Computed values

hybrid DFT (HSE06) run on Mg3Sc12Zr (P4/mmm), lanthanum substitutional on scandium (site 2 of 5), 1 out of 24 (remark: doubtful: it includes the strain energy of another functional's geometry) finished: energy of substitution = 0.53 eV
DFT (r2SCAN) run on Cd8S3Se5 (P3m1), neutral cadmium monovacancy (site 5 of 8), 48-atom supercell finished: mean radial displacement of the defect's first coordination shell (positive outward) = -0.170 Å, maximum host-atom displacement = 0.208 Å
DFT (PBEsol) run on MnCo2Ge (Fm-3m), chromium substitutional on germanium, 1 out of 8 finished: energy of substitution = 1.64 eV
hybrid DFT (HSE06) run on RuNiCuAl2 (I4mm), (110) surface, 4.2 Å film finished: density of states N(E) averaged over approximately E_F ± 0.2 eV = 0.361 states/eV per atom